Computed values

Task: estimate the DFT-PBEsol result for the silver gallium silicide AgGa₂Si₅ (#12).
Answer: V/N 16 Å^3/atom

Task: estimate the DFT (LDA) result for intermetallic Hf₂TaRu (#123).
Answer: V/N 17 Å^3/atom

Q: What does MACE-MPA-0 (machine-learned potential) give for ordered PbGe₀.₂₅Sn₀.₇₅ (#38)?
A: The Hill-averaged shear modulus G_H is 6.35 GPa, the Hill-averaged Young's modulus is 17.78 GPa, the Poisson's ratio ν_H in the Hill approximation is 0.400, the longitudinal sound velocity v_l (polycrystalline) is 2.338 km s⁻¹, the S-wave velocity of the polycrystalline material is 0.954 km s⁻¹ and the Debye temperature from elastic constants is 96.12 K.

Q: What does DFT-PBEsol give for Se₂Sn₃Te (#11)?
A: The V/N is 28 Å^3/atom.

Q: What does DFT-PBEsol give for alpha-magnesium sesquicarbide?
A: The V/N is 12 Å^3/atom.

Q: What does SevenNet-l3i5 (machine-learned potential) give for Cu2TlAlSeS3 (P1)?
A: The V/N is 22 Å^3/atom.

Q: What does LC-ωPBE give for Ba4Ge3O10 (I4/mmm) (+1.5% uniaxial strain along [110])?
A: The V/N is 13 Å^3/atom.

Q: What does DFT-PBEsol give for Sc2AsSe (R-3m)?
A: The bulk resistivity at room temperature is 18 μΩ·cm.